ThCr2Si2-type Co2SmP2, uniaxial strain ∥ [001]: -1.6%
functional: BEEF-vdW
volume: 14.7 Å³ per atom

Ti4N3SO [Cm], -0.8% biaxial strain in the (001) plane
functional: PET-OMat-S (machine-learned potential)
volume: 11.9 Å³ per atom